Simulation summary

rev-vdW-DF2 gives dissociation of adsorbed CH₃C(CH₂)OH into CH₃C(CH)OH* and H* on Al-terminated RuAl(100) a C-H bond length in the transition state (breaking bond) of 1.40 Å, a magnitude of the imaginary frequency at the transition state in the rigid-slab approximation of 1043 cm^-1, a total net Bader charge of the adsorbed species in the TS geometry of -1.23 e and a ZPE(TS) − ZPE(reactant state) of -0.17 eV. transition-state theory on RPBE with r2SCAN+rVV10's prefactor predicts that a single W adatom atop a coherently strained Ag monolayer on W(110) (remark: not checked against measurements; the clean slab's structure differs between functionals; the added element's arrangement is assumed; the prefactor is assumed, and may be tenfold off) has an adatom-surface atom exchange rate per path at 25 °C of 580000 s⁻¹, an adatom-surface atom exchange rate per path at 100 °C of 1.2e+07 s⁻¹, an adatom-surface atom exchange rate per path at 250 °C of 3.5e+08 s⁻¹ and an adatom-surface atom exchange rate per path at 400 °C of 2.3e+09 s⁻¹. RPBE on r2SCAN+rVV10 geometries predicts that Ti (single atom) / free-standing pristine 1L 1T-PtSe₂ (remark: not checked against measurements; may not be converged) has an out-of-plane migration barrier through the layer, starting at the deepest site of 1.79 eV. r2SCAN+rVV10 predicts that a 4-atom Mn cluster on monolayer h-BN (unreacted with the surface) (remark: this method missed its lab check; the flat form may be barely stable, or a saddle; its magnetic state differs between methods) has an energy of the heaped or upright form less the flat-lying form of -0.69 eV.